Fe3RuAl8 (space group Immm) by r2SCAN meta-GGA → mean distance from Fe to its 14 nearest neighbours 2.702 Å